Task: estimate the DD-PBE0 on HSE06 geometries result for interstitial C in diamond cubic Si (Fd-3m) (charge +1, spin 1/2, about C2v symmetry, nucleus: Si with 1 C at 1.77 Å and 2 Si at 2.29 Å, 1.77 Å from the atom with the most spin).
Answer: site spin magnetisation (Voronoi-cell integration) 0.012 electrons

Q: What does r²SCAN on HSE06 geometries give for N_C-B_C in 4H-SiC (No. 186) (4H polytype, charge +1, spin 1/2, on the hexagonal site of C and the quasi-cubic site of C, about C1 symmetry, nucleus: Si with 3 C at 1.89 to 1.90 Å and 1 B at 1.92 Å, 1.92 Å from the atom with the most spin)?
A: The site spin magnetisation (Voronoi-cell integration) is 0.002 electrons.